According to r2SCAN, hexagonal Ru₃Ti₃AsP₂ [P-62m, No. 189] (spin-orbit: if heavy) has an Allen-Dynes logarithmic average frequency ω_ln (r2SCAN, any SOC correction included) of 16.4 meV, a r2SCAN London penetration depth λ_L in the clean limit, including any SOC correction of 115 nm, a clean-limit coherence length (r2SCAN, with any SOC correction) of 12 nm, a relative spread of the superconducting gap over the Fermi surface (r2SCAN, with any SOC correction) of 28 % and a product λ⟨ω²⟩ of EPC constant and mean square phonon frequency in r2SCAN, with any SOC correction of 401 meV².
According to r2SCAN, Ti2Nb2C3Cl2 [P-3m1] (spin-orbit: if heavy) has an Allen-Dynes logarithmic average frequency ω_ln (r2SCAN, any SOC correction included) of 23.2 meV, a r2SCAN London penetration depth λ_L in the clean limit, including any SOC correction of 73 nm, a clean-limit coherence length (r2SCAN, with any SOC correction) of 38 nm, a relative spread of the superconducting gap over the Fermi surface (r2SCAN, with any SOC correction) of 29 % and a product λ⟨ω²⟩ of EPC constant and mean square phonon frequency in r2SCAN, with any SOC correction of 898 meV².
At the r2SCAN level, cubic scandium zirconium hydride (ScZrH₆) [Pm-3, No. 200] (spin-orbit: if heavy) shows an Allen-Dynes logarithmic average frequency ω_ln (r2SCAN, any SOC correction included) of 54.9 meV, a r2SCAN London penetration depth λ_L in the clean limit, including any SOC correction of 44 nm, a clean-limit coherence length (r2SCAN, with any SOC correction) of 53 nm, a relative spread of the superconducting gap over the Fermi surface (r2SCAN, with any SOC correction) of 102 % and a product λ⟨ω²⟩ of EPC constant and mean square phonon frequency in r2SCAN, with any SOC correction of 4334 meV².
According to r2SCAN, tetragonal lithium magnesium palladium hydride (Li₃MgPd₂H₁₂) [P-4m2, No. 115] (spin-orbit: if heavy) has an Allen-Dynes logarithmic average frequency ω_ln (r2SCAN, any SOC correction included) of 54.1 meV, a r2SCAN London penetration depth λ_L in the clean limit, including any SOC correction of 69 nm, a clean-limit coherence length (r2SCAN, with any SOC correction) of 21 nm, a relative spread of the superconducting gap over the Fermi surface (r2SCAN, with any SOC correction) of 15 % and a product λ⟨ω²⟩ of EPC constant and mean square phonon frequency in r2SCAN, with any SOC correction of 9342 meV².
At the r2SCAN level, orthorhombic strontium rhodium boride (SrRh₂B₂) [Fddd, No. 70] (spin-orbit: if heavy) shows an Allen-Dynes logarithmic average frequency ω_ln (r2SCAN, any SOC correction included) of 26.7 meV and a product λ⟨ω²⟩ of EPC constant and mean square phonon frequency in r2SCAN, with any SOC correction of 305 meV².
At the r2SCAN level, cubic Zr₃ON₃ [I-43m, No. 217] (spin-orbit: if heavy) shows an Allen-Dynes logarithmic average frequency ω_ln (r2SCAN, any SOC correction included) of 31.0 meV, a r2SCAN London penetration depth λ_L in the clean limit, including any SOC correction of 128 nm, a clean-limit coherence length (r2SCAN, with any SOC correction) of 33 nm, a relative spread of the superconducting gap over the Fermi surface (r2SCAN, with any SOC correction) of 22 % and a product λ⟨ω²⟩ of EPC constant and mean square phonon frequency in r2SCAN, with any SOC correction of 1143 meV².
According to r2SCAN, trigonal PSe₂ [P-3m1, No. 164] (spin-orbit: if heavy) has an Allen-Dynes logarithmic average frequency ω_ln (r2SCAN, any SOC correction included) of 12.7 meV, a r2SCAN London penetration depth λ_L in the clean limit, including any SOC correction of 58 nm, a clean-limit coherence length (r2SCAN, with any SOC correction) of 209 nm, a relative spread of the superconducting gap over the Fermi surface (r2SCAN, with any SOC correction) of 69 % and a product λ⟨ω²⟩ of EPC constant and mean square phonon frequency in r2SCAN, with any SOC correction of 179 meV².
At the r2SCAN level, hexagonal lanthanum silicide (LaSi₂) [P6/mmm, No. 191] (spin-orbit: if heavy) shows an Allen-Dynes logarithmic average frequency ω_ln (r2SCAN, any SOC correction included) of 16.0 meV, a r2SCAN London penetration depth λ_L in the clean limit, including any SOC correction of 46 nm, a clean-limit coherence length (r2SCAN, with any SOC correction) of 31 nm, a relative spread of the superconducting gap over the Fermi surface (r2SCAN, with any SOC correction) of 17 % and a product λ⟨ω²⟩ of EPC constant and mean square phonon frequency in r2SCAN, with any SOC correction of 621 meV².
According to r2SCAN, hexagonal Ru₃Ti₃P₂S [P-6, No. 174] (spin-orbit: if heavy) has an Allen-Dynes logarithmic average frequency ω_ln (r2SCAN, any SOC correction included) of 15.3 meV, a r2SCAN London penetration depth λ_L in the clean limit, including any SOC correction of 130 nm, a clean-limit coherence length (r2SCAN, with any SOC correction) of 50 nm, a relative spread of the superconducting gap over the Fermi surface (r2SCAN, with any SOC correction) of 40 % and a product λ⟨ω²⟩ of EPC constant and mean square phonon frequency in r2SCAN, with any SOC correction of 281 meV².
At the r2SCAN level, monoclinic TiAl₅ intermetallic [P2/m, No. 10] (spin-orbit: if heavy) shows an Allen-Dynes logarithmic average frequency ω_ln (r2SCAN, any SOC correction included) of 23.1 meV, a r2SCAN London penetration depth λ_L in the clean limit, including any SOC correction of 49 nm, a clean-limit coherence length (r2SCAN, with any SOC correction) of 2846 nm and a product λ⟨ω²⟩ of EPC constant and mean square phonon frequency in r2SCAN, with any SOC correction of 294 meV².
At the r2SCAN level, cubic Y₆Al₂CH [Fm-3m, No. 225] (spin-orbit: if heavy) shows an Allen-Dynes logarithmic average frequency ω_ln (r2SCAN, any SOC correction included) of 14.5 meV and a product λ⟨ω²⟩ of EPC constant and mean square phonon frequency in r2SCAN, with any SOC correction of 126 meV².
At the r2SCAN level, rhombohedral LiBe₆ intermetallic [R-3, No. 148] (spin-orbit: if heavy) shows an Allen-Dynes logarithmic average frequency ω_ln (r2SCAN, any SOC correction included) of 41.8 meV, a r2SCAN London penetration depth λ_L in the clean limit, including any SOC correction of 32 nm, a clean-limit coherence length (r2SCAN, with any SOC correction) of 2233 nm and a product λ⟨ω²⟩ of EPC constant and mean square phonon frequency in r2SCAN, with any SOC correction of 1105 meV².
At the r2SCAN level, tetragonal Ti₂V₇Ag₃Cd₄ intermetallic [P4/mmm, No. 123] (spin-orbit: if heavy) shows an Allen-Dynes logarithmic average frequency ω_ln (r2SCAN, any SOC correction included) of 14.8 meV, a r2SCAN London penetration depth λ_L in the clean limit, including any SOC correction of 74 nm, a clean-limit coherence length (r2SCAN, with any SOC correction) of 6 nm, a relative spread of the superconducting gap over the Fermi surface (r2SCAN, with any SOC correction) of 60 % and a product λ⟨ω²⟩ of EPC constant and mean square phonon frequency in r2SCAN, with any SOC correction of 637 meV².
According to r2SCAN, Nb2Ru6B [Fm-3m] (spin-orbit: if heavy) has an Allen-Dynes logarithmic average frequency ω_ln (r2SCAN, any SOC correction included) of 21.3 meV, a r2SCAN London penetration depth λ_L in the clean limit, including any SOC correction of 47 nm, a clean-limit coherence length (r2SCAN, with any SOC correction) of 655 nm, a relative spread of the superconducting gap over the Fermi surface (r2SCAN, with any SOC correction) of 99 % and a product λ⟨ω²⟩ of EPC constant and mean square phonon frequency in r2SCAN, with any SOC correction of 296 meV².
At the r2SCAN level, rhombohedral palladium boride (Pd₃B₂) [R-3c, No. 167] (spin-orbit: if heavy) shows an Allen-Dynes logarithmic average frequency ω_ln (r2SCAN, any SOC correction included) of 16.6 meV and a product λ⟨ω²⟩ of EPC constant and mean square phonon frequency in r2SCAN, with any SOC correction of 260 meV².
At the r2SCAN level, orthorhombic RhGa₃ intermetallic [Cmcm, No. 63] (spin-orbit: if heavy) shows an Allen-Dynes logarithmic average frequency ω_ln (r2SCAN, any SOC correction included) of 11.6 meV, a r2SCAN London penetration depth λ_L in the clean limit, including any SOC correction of 56 nm, a clean-limit coherence length (r2SCAN, with any SOC correction) of 338 nm, a relative spread of the superconducting gap over the Fermi surface (r2SCAN, with any SOC correction) of 41 % and a product λ⟨ω²⟩ of EPC constant and mean square phonon frequency in r2SCAN, with any SOC correction of 132 meV².
At the r2SCAN level, ZrNbC [P4/nmm] (spin-orbit: if heavy) shows an Allen-Dynes logarithmic average frequency ω_ln (r2SCAN, any SOC correction included) of 17.3 meV, a r2SCAN London penetration depth λ_L in the clean limit, including any SOC correction of 68 nm, a clean-limit coherence length (r2SCAN, with any SOC correction) of 27 nm, a relative spread of the superconducting gap over the Fermi surface (r2SCAN, with any SOC correction) of 72 % and a product λ⟨ω²⟩ of EPC constant and mean square phonon frequency in r2SCAN, with any SOC correction of 578 meV².
At the r2SCAN level, rhombohedral cobalt nickel copper silicide (CoNi₂CuSi₄) [R-3m, No. 166] (spin-orbit: if heavy) shows an Allen-Dynes logarithmic average frequency ω_ln (r2SCAN, any SOC correction included) of 21.9 meV and a product λ⟨ω²⟩ of EPC constant and mean square phonon frequency in r2SCAN, with any SOC correction of 265 meV².
At the r2SCAN level, rhombohedral Li₂BC [R3m, No. 160] (spin-orbit: if heavy) shows an Allen-Dynes logarithmic average frequency ω_ln (r2SCAN, any SOC correction included) of 50.7 meV and a product λ⟨ω²⟩ of EPC constant and mean square phonon frequency in r2SCAN, with any SOC correction of 1263 meV².
At the r2SCAN level, Sc3MgZr4VTc15 [P3m1] (spin-orbit: if heavy) shows an Allen-Dynes logarithmic average frequency ω_ln (r2SCAN, any SOC correction included) of 15.3 meV, a r2SCAN London penetration depth λ_L in the clean limit, including any SOC correction of 87 nm, a clean-limit coherence length (r2SCAN, with any SOC correction) of 20 nm, a relative spread of the superconducting gap over the Fermi surface (r2SCAN, with any SOC correction) of 44 % and a product λ⟨ω²⟩ of EPC constant and mean square phonon frequency in r2SCAN, with any SOC correction of 303 meV².
According to r2SCAN, TiNb2B [Cmcm] (spin-orbit: if heavy) has an Allen-Dynes logarithmic average frequency ω_ln (r2SCAN, any SOC correction included) of 16.6 meV, a clean-limit London penetration depth of 51 nm, a clean-limit coherence length (r2SCAN, with any SOC correction) of 24 nm, a relative spread of the superconducting gap over the Fermi surface (r2SCAN, with any SOC correction) of 32 % and a product λ⟨ω²⟩ of EPC constant and mean square phonon frequency in r2SCAN, with any SOC correction of 495 meV².
At the r2SCAN level, orthorhombic Ti₃ON [Imm2, No. 44] (spin-orbit: if heavy) shows an Allen-Dynes logarithmic average frequency ω_ln (r2SCAN, any SOC correction included) of 23.4 meV, a clean-limit London penetration depth of 69 nm, a clean-limit coherence length (r2SCAN, with any SOC correction) of 41 nm, a relative spread of the superconducting gap over the Fermi surface (r2SCAN, with any SOC correction) of 54 % and a product λ⟨ω²⟩ of EPC constant and mean square phonon frequency in r2SCAN, with any SOC correction of 749 meV².
According to r2SCAN, cubic scandium oxide (Sc₈O₇) [Fm-3m, No. 225] (spin-orbit: if heavy) has an Allen-Dynes logarithmic average frequency ω_ln (r2SCAN, any SOC correction included) of 25.0 meV, a r2SCAN London penetration depth λ_L in the clean limit, including any SOC correction of 83 nm, a clean-limit coherence length of 4 nm, a relative spread of the superconducting gap over the Fermi surface (r2SCAN, with any SOC correction) of 20 % and a product λ⟨ω²⟩ of EPC constant and mean square phonon frequency in r2SCAN, with any SOC correction of 1311 meV².
According to r2SCAN, hexagonal BaMgZn₄ intermetallic [P6/mmm, No. 191] (spin-orbit: if heavy) has an Allen-Dynes logarithmic average frequency ω_ln (r2SCAN, any SOC correction included) of 10.4 meV, a r2SCAN London penetration depth λ_L in the clean limit, including any SOC correction of 46 nm, a clean-limit coherence length (r2SCAN, with any SOC correction) of 1567 nm, a product λ⟨ω²⟩ of EPC constant and mean square phonon frequency in r2SCAN, with any SOC correction of 78 meV² and a clean-limit depairing current density of 3 MA/cm².